Simulation summary

## reaction Rh(acac)* → Rh(CH3C(O)CHC(CH2)O)* + H* on Rh(211), acac: acetylacetonate
harmonic transition-state theory on optB88-vdW//rev-vdW-DF2 results
remark: the same calculation in rev-vdW-DF2 missed its lab check on barriers
log10 of the forward rate constant in s⁻¹ at 200 °C: 8.6
log10 of the forward rate constant in s⁻¹ at 300 °C: 9.3
log10 of the forward rate constant in s⁻¹ at 400 °C: 9.8
log10 of the site-normalized backward rate constant in s⁻¹ at unit coverages, 300 °C: 4.5

## the reaction Mo((CH3)3CN)2(N(CH3)2)2* → Mo((CH3)3CN)2(N(CH3)2)* + N(CH3)2* on Mo(110) precovered with 9.1 NH per nm², 1.75 nm² cell
harmonic transition-state theory on RPBE//rev-vdW-DF2 results
remark: it may split as it lands; the layer rearranges into a higher form than its reference, and a lower one may exist; may be too fast, as any rise to the separated fragments isn't counted; the reactant is unbound in this method, so this means little
log10 of the forward rate constant in s⁻¹ at 200 °C: -35.2
log10 of the forward rate constant in s⁻¹ at 300 °C: -27.9
log10 of the forward rate constant in s⁻¹ at 400 °C: -22.8

## reaction Mo(cyclo[CCHCHCHCHCH])* → Mo* + cyclo[CCHCHCHCHCH]* on Mo/N-terminated β-Mo2N(001)
harmonic transition-state theory on r2SCAN+rVV10//rev-vdW-DF2 results
remark: the same calculation in rev-vdW-DF2 missed its lab check on barriers
log10 of the forward rate constant in s⁻¹ at 200 °C: 3.9
log10 of the forward rate constant in s⁻¹ at 300 °C: 5.5
log10 of the forward rate constant in s⁻¹ at 400 °C: 6.6
log10 of the site-normalized backward rate constant in s⁻¹ at unit coverages, 300 °C: 8.0

## reaction Ru(cyclo[C(C(CH3)2)CHCHC(CH3)CHCH])(tmm)* → Ru(tmm)* + cyclo[C(C(CH3)2)CHCHC(CH3)CHCH]* on Ru(0001), tmm: trimethylenemethane
harmonic transition-state theory on r2SCAN+rVV10//rev-vdW-DF2 results
remark: the same calculation in rev-vdW-DF2 missed its lab check on barriers
log10 of the forward rate constant in s⁻¹ at 200 °C: 3.7
log10 of the forward rate constant in s⁻¹ at 300 °C: 5.1
log10 of the forward rate constant in s⁻¹ at 400 °C: 6.2
log10 of the site-normalized backward rate constant in s⁻¹ at unit coverages, 300 °C: -0.4

## reaction HI* → H* + I* on Ni/Si-terminated NiSi(010) (axes b < a < c)
harmonic transition-state theory on r2SCAN+rVV10//rev-vdW-DF2 results
remark: the same calculation in rev-vdW-DF2 missed its lab check on barriers; no saddle was found on the path
log10 of the forward rate constant in s⁻¹ at 200 °C: 12.8
log10 of the forward rate constant in s⁻¹ at 300 °C: 13.0
log10 of the forward rate constant in s⁻¹ at 400 °C: 13.1
log10 of the site-normalized backward rate constant in s⁻¹ at unit coverages, 300 °C: -2.5
log₁₀ of the surface reaction probability per collision from the gas phase at 300 °C: 0.0

## C–H cleavage step CH(a) → C(a) + H(a) on the Ir(111) facet precovered by CH at a surface density of 7.8 per nm², supercell area of 1.03 nm²
harmonic transition-state theory on rev-vdW-DF2 results
remark: this method missed its lab check on clean surfaces' barriers
log10 of the forward rate constant in s⁻¹ at 200 °C: 0.7
log10 of the forward rate constant in s⁻¹ at 300 °C: 3.0
log10 of the forward rate constant in s⁻¹ at 400 °C: 4.5
log10 of the site-normalized backward rate constant in s⁻¹ at unit coverages, 300 °C: 9.4

## decomposition of surface-bound Al(CH₃CH(CH₂)CH₃)(C5H5) into adsorbed Al(CH₃CH(CH₂)CH₃) and cyclopentadienyl fragments on the (110) face of RhAl terminated by aluminum and rhodium
harmonic transition-state theory on RPBE//rev-vdW-DF2 results
log10 of the forward rate constant in s⁻¹ at 200 °C: 11.7
log10 of the forward rate constant in s⁻¹ at 300 °C: 12.0
log10 of the forward rate constant in s⁻¹ at 400 °C: 12.3
log10 of the site-normalized backward rate constant in s⁻¹ at unit coverages, 300 °C: 8.3

## dissociation of adsorbed CH₃CC into adsorbed CH₂CC and H on Ni(111)
harmonic transition-state theory on RPBE//rev-vdW-DF2 results
log10 of the forward rate constant in s⁻¹ at 200 °C: 3.9
log10 of the forward rate constant in s⁻¹ at 300 °C: 5.4
log10 of the forward rate constant in s⁻¹ at 400 °C: 6.5
log10 of the site-normalized backward rate constant in s⁻¹ at unit coverages, 300 °C: 8.1